Computed values

cubic perovskite CsCaF₃(210) surface / r²SCAN / surface energy γ 0.63 J m-2
monoclinic Gd₃BiO₃(102̄) surface (C2/m, no. 12) / r²SCAN / surface energy γ 0.76 J m-2
triclinic BiTaO₄(11̄0) surface / r²SCAN / surface energy γ 0.79 J m-2
tetragonal Ba₂TaS₄(001) surface (I4/mmm, no. 139) / r²SCAN+rVV10 / surface energy γ 0.49 J m-2
P4S5 (P21/m), (12-1) surface / r²SCAN+rVV10 / surface energy γ 0.17 J m-2
orthorhombic YRhZn₂(010) surface (Cmcm, no. 63) / r²SCAN / surface energy γ 1.12 J m-2
monoclinic Pd₄GaGe₃(312̄) surface (Cm, no. 8) / r²SCAN / surface energy γ 0.94 J m-2
Mn5SiB2 (I4/mcm), (114) surface / r²SCAN / surface energy γ 2.38 J m-2
trigonal V₆CN₂(101̄0) surface (P3̄1m, no. 162) / r²SCAN / surface energy γ 3.13 J m-2
VMo (Cmmm), (011) surface / r²SCAN / surface energy γ 3.31 J m-2
triclinic La₁₇YSc₆O₃₆(1̄11) surface (P1, no. 1) / r²SCAN (remark: may be polar) / surface energy γ 1.14 J m-2
IrPS (P213), (210) surface / r²SCAN / surface energy γ 2.03 J m-2
tetragonal HfGeSe(001) surface (P4/nmm, no. 129) / r²SCAN / surface energy γ 0.27 J m-2
monoclinic HfZrCoAs(201̄) surface (P2₁/m, no. 11) / r²SCAN / surface energy γ 1.70 J m-2
orthorhombic ZrBi₂(130) surface (Pnnm, no. 58) / r²SCAN / surface energy γ 0.77 J m-2
kesterite-type Cu₂ZnGeTe₄(110) surface / r²SCAN+rVV10 / surface energy γ 0.55 J m-2
orthorhombic ZrTiPd(100) surface (Amm2, no. 38) / r²SCAN / surface energy γ 1.76 J m-2
kesterite Cu₂ZnSnS₄(112) surface / r²SCAN (remark: may be polar) / surface energy γ 0.53 J m-2
S8O (Pca21), (001) surface / r²SCAN+rVV10 / surface energy γ 0.17 J m-2
orthorhombic ZrFeCo(101) surface (Imma, no. 74) / r²SCAN / surface energy γ 2.40 J m-2
triclinic Sr₁₆SnSi₇O₃₂(010) surface (P1, no. 1) / r²SCAN / surface energy γ 0.84 J m-2
ZrSb2 (Pnma), (001) surface / r²SCAN / surface energy γ 0.90 J m-2
BaTl2Sb (P4mm), (113) surface / r²SCAN+rVV10 / surface energy γ 0.59 J m-2
orthorhombic Zr₂Co₃Ni₄(100) surface (Fmmm, no. 69) / r²SCAN / surface energy γ 2.30 J m-2
orthorhombic TaAl(010) surface (Cmmm, no. 65) / r²SCAN / surface energy γ 2.19 J m-2
monoclinic RbKCO₃(001) surface (C2/c, no. 15) / r²SCAN / surface energy γ 0.31 J m-2
Ga4SbAs3 (P-43m), (310) surface / r²SCAN+rVV10 / surface energy γ 0.90 J m-2
Y2Pt3Cu (R-3m), (11-20) surface / r²SCAN / surface energy γ 1.54 J m-2
Ni12CuGe3 (P4/mmm), (113) surface / r²SCAN / surface energy γ 1.91 J m-2
rhombohedral Ta₄Os(011̄8) surface (R3̄m, no. 166) / r²SCAN / surface energy γ 3.01 J m-2
orthorhombic Sb₂Se₂S(100) surface (Pnma, no. 62) / r²SCAN+rVV10 / surface energy γ 0.23 J m-2
CsAgSe4 (P212121), (001) surface / r²SCAN+rVV10 / surface energy γ 0.23 J m-2